DFT (PBEsol) predicts that the band of the O-H stretch of OH bonded to Hf and Si (one mode per cell) at the reacting site after the step Hf-O-H* + GaMe3 → Hf-O-GaMe2* + CH4 (earlier: HfCl4 binds at O-H and loses Cl as HCl, then H2O replaces the grafted group's Cl with OH, releasing HCl (three times)) on hydroxylated (101) face of α-cristobalite SiO2 with 4.9 OH nm⁻² present as single silanols (1.6 nm² supercell) (remark: not checked against measurements; the product may have lower forms; rough, from few k-points) has an I_IR per cell (in-plane, x + y) of 230 km/mol.